First-principles data

r2SCAN+rVV10 gives the etch step (*O)SiF3 + HF(g) → *OH + SiF4(g) (HF breaking the last Si-O back bond; once the site has reacted with 2 HF) on a-SiO$_{2}$ with 4.1 F atoms/nm² (at the Si atom initially coordinated to three F at 1.56, 1.57 and 1.57 Å and one O at 1.60 Å, breaking the 1.60 Å bond, 1.45 nm² supercell) (remark: not checked against measurements; one patch of a glass that a learned potential made; one site of one small amorphous model; the surface is metastable, as it has a lower form) an initial-state adsorption energy E$_{ad}$ (negative for binding) of -0.42 eV, a ΔE$_{rxn}$ with reactants and products at infinite separation of -0.04 eV, a ΔE (separated reactants → adsorbed products) of -0.42 eV and a desorption energy E$_{des}$ of the volatile product of 0.38 eV.